Simulation summary

| Compound | Symmetry | System | Functional | Result |
|---|---|---|---|---|
| InPt$_{2}$Sr$_{2}$ (010) | C2/c | film thickness 11.9 Å | r2SCAN+SOC | mean density of states in a window of roughly ±0.2 eV centred on E$_{F}$ 0.428 states/eV per atom |
| ScHf2Ga9 | P4/mmm | neutral Ga-on-Sc antisite, 48-atom cell, from the pure elements | MACE-MPA-0 (machine-learned potential) | defect formation energy 2.8 eV |
| La$_{5}$PSe$_{4}$ (110) | I4/mmm | film thickness 9.0 Å | optB88-vdW | WF 2.7 eV |
| MoN$_{2}$WZr (010) | Cc | film thickness 5.2 Å | PBEsol | mean density of states in a window of roughly ±0.2 eV centred on E$_{F}$ 0.527 states/eV per atom |
| Hf4PdCu | P4/mmm | - | r²SCAN | mean density of states in a window of roughly ±0.2 eV centred on E$_{F}$ 0.630 states/eV per atom |
| Co$_{3}$FePt (010) | P2$_{1}$/m | film thickness 7.2 Å | PBEsol | WF 4.9 eV |
| InO$_{4}$W | P2$_{1}$/c | $\mathrm{F_{O}}$ center (2-fold site), 1 in every 16 substituted | HSE06 | mean density of states in a window of roughly ±0.4 eV centred on E$_{F}$ 0.305 states/eV per atom |
| PtNi6Zn2 | C2/m | (100) surface, 15.1 Å film | PBEsol | surface energy σ 2.1 J/m^2 |